Simulation summary

We ran r2SCAN+rVV10 on an isolated slab with 6 metal-atom layers built from bulk ferroelectric Pca21 Hf0.5Zr0.5O2 in the (100) orientation (polar axis c, Hf and Zr in alternate planes, 1×2 cell, bare, doped with 1 La for Hf and 1 interstitial H per 51 Å² cell, dopants in the outermost cation layer at the face with the lower vacuum level before doping) (remark: this method missed its lab check; the doped film is only metastable) and found that its E_seg vs. slab center (negative favors segregation) is -2.632 eV per La.
When an isolated slab with 6 metal-atom layers built from bulk ferroelectric Pca21 HfO2 in the (100) orientation (La-doped in the second cation plane, 2 Hf replaced and 1 O removed per 1×2 cell of 51 Å², no adsorbates, polar axis c) is calculated with r2SCAN on r2SCAN+rVV10 geometries (remark: the same calculation in r2SCAN+rVV10 missed its lab check; includes a move of the O vacancy to the surface; the doped film is only metastable with the dopants in the middle), the E_seg vs. slab center (negative favors segregation) is -0.346 eV per La.